Computed values

Q: What does DFT-r2SCAN give for tetragonal BaCa4Cd [P4/mmm, no. 123]?
A: The electronic DOS in a window of about ±0.4 eV centered on the Fermi energy is 1.064 states/eV per atom and the ω_max(Γ) of the simulation cell is 169.2 1/cm.

Q: What does DFT-PBEsol give for CaSn2S3 [I4/mmm]?
A: The cell volume per atom is 23.3 Å³/atom.

Task: estimate the PET-MAD-S 1.6 (machine-learned potential) result for rhombohedral Ag3AuSe2 [R32, no. 155] (uniaxial [11-20] strain of +2%, laterally clamped) (remark: without LO-TO splitting).
Answer: maximum zone-center phonon frequency (no LO-TO splitting) 200 1/cm

Task: estimate the SevenNet-0 (machine-learned potential) result for SrCaMgGa [F-43m].
Answer: lowest zone-center optical phonon frequency (negative if imaginary) 35.10 1/cm

Q: What does DFT-PBEsol give for orthorhombic Li4CuNCl2 [Immm, no. 71] (remark: doubtful)?
A: The average high-frequency dielectric constant is 4.548 and the directionally averaged long-wavelength refractive index is 2.133.

Task: estimate the DFT-PBEsol result for rhombohedral Zr2WV3 [R-3m, no. 166].
Answer: cell volume per atom 16.5 Å³/atom

Task: estimate the DFT-PBEsol result for trigonal Ag2Se [P-3m1, no. 164].
Answer: electronic DOS in a window of about ±0.2 eV centered on the Fermi energy 0.278 states/eV per atom and mean magnitude of the group velocity on the Fermi surface 4.613 10⁵ m/s

Q: What does HSE06+BSE give for BaLuO2Cl [P4mm]?
A: The index of refraction n at a wavelength of 589 nm accounting for electron-hole attraction is 1.986.

Q: What does DFT-r2SCAN give for trigonal Rb2LiIrBr6 [P-3m1, no. 164] ((11-20) plane strained biaxially by +2.4%) (remark: without LO-TO splitting)?
A: The maximum zone-center phonon frequency (no LO-TO splitting) is 256 1/cm.

Task: estimate the HSE03 result for tetragonal VAu4 [I4/mmm, no. 139].
Answer: cell volume per atom 16.6 Å³/atom

Task: estimate the DFT-HSE06 result for TaVSi2P2 [P4mm].
Answer: cell volume per atom 13.9 Å³/atom

Task: estimate the r2SCAN+rVV10 result for rhombohedral ScGeSbTe4 [R3m, no. 160] ((0001) plane strained biaxially by +3%).
Answer: unit cell dimension a 4.298 angstrom, unit-cell edge length c 40.67 angstrom, volumetric mass density 5.741 g/cm³, average distance from each atom to its closest neighbor 2.925 angstrom, distance from germanium to the closest atom in its first coordination shell 2.845 angstrom and longest Ge–neighbour distance in the first coordination sphere 2.845 angstrom

Q: What does DFT-PBEsol give for monoclinic CuWSe4 [P2/c, no. 13]?
A: The cell volume per atom is 19.3 Å³/atom.

Q: What does PET-OMat-S (machine-learned potential) give for tetragonal FeTaO4 [I-4m2, no. 119] ((001) plane strained biaxially by -3.6%)?
A: The cell volume per atom is 12.6 Å³/atom.

Q: What does r2SCAN+SOC give for monoclinic BaSr3Ag4Sb4 [C2/m, no. 12] (remark: doubtful: the gap is so narrow that the bands may be crossed or inverted)?
A: The calculated Eg^dir is 0.293 eV.

Task: estimate the DFT-PBEsol result for rhombohedral In4BNP4 [R3m, no. 160].
Answer: cell volume per atom 20.4 Å³/atom